First-principles data

Hf$_{4}$NbC$_{5}$ (space group I4/mmm), (110) surface plane, 4.6 Å thick layer by rev-vdW-DF2 => density of states within about 0.2 eV of the Fermi level 0.241 states/eV per atom
IrCo$_{3}$ (space group Cmc2$_{1}$), (110) surface plane, 4.4 Å thick layer by DFT (PBE) => density of states within about 0.2 eV of the Fermi level 1.295 states/eV per atom, spin polarisation near the Fermi level -65.92 %, largest spin moment on one atom 1.942 μB